First-principles data

With r²SCAN+D4, we obtain for a neutral vacancy on the Au sublattice (VAu) in monoclinic MgAu$_2$O$_4$ (space group C2/c, monoclinic) (28 atoms/cell) a net spin magnetic moment per cell of 3 Bohr magnetons and a largest local magnetic moment (spin contribution) of 0.713 Bohr magnetons.

Calculations on Ti substituting for Sr in SrHfO3 (space group Pnma) (1 in 8) with DFT (r2SCAN) yield a net spin magnetic moment per cell of 2 Bohr magnetons and a largest local magnetic moment (spin contribution) of 1.499 Bohr magnetons.

With DFT (r2SCAN), we obtain for a neutral vacancy on the Zn sublattice (VZn) in orthorhombic Mg$_2$ZnO$_3$ (space group Ama2, orthorhombic) (24 atoms/cell) a net spin magnetic moment per cell of 2 Bohr magnetons and a largest local magnetic moment (spin contribution) of 0.381 Bohr magnetons.

With rVV10, we obtain for V substituting for Te in Bi2TeO5 (space group Aem2) (1 in 4) a net spin magnetic moment per cell of 1 Bohr magnetons and a largest local magnetic moment (spin contribution) of 0.579 Bohr magnetons.

With DFT (r2SCAN), we obtain for a substitutional Cl impurity at the Te site (ClTe) in trigonal LiLuSTe (space group P3m1, trigonal) (1-in-9 replacement) (remark: doubtful: the moment doesn't fit the electron count, so bands are partly filled on this k-mesh) a net spin magnetic moment per cell of 0.746 Bohr magnetons and a largest local magnetic moment (spin contribution) of 0.035 Bohr magnetons.

With r²SCAN+D3(BJ), we obtain for N substituting for O (next to 1 Ga and 1 Si) in Ca3Ga3Si2TaO14 (space group P321) (1 in 28) a net spin magnetic moment per cell of 1 Bohr magnetons and a largest local magnetic moment (spin contribution) of 0.606 Bohr magnetons.

With DFT (r2SCAN), we obtain for a neutral vacancy on the Cu sublattice (VCu) (site 1 of 2) in tetragonal Zr$_4$FeCu$_3$ (space group P4/mmm, tetragonal) (32 atoms/cell) (remark: doubtful) a net spin magnetic moment per cell of 8.667 Bohr magnetons.

With CAM-B3LYP, we obtain for a neutral native Fr interstitial (Fr$_\text{i}$) in orthorhombic Fr$_4$AuCl$_3$ (space group Cmmm, orthorhombic) (32 atoms/cell) (remark: doubtful) a net spin magnetic moment per cell of 1 Bohr magnetons.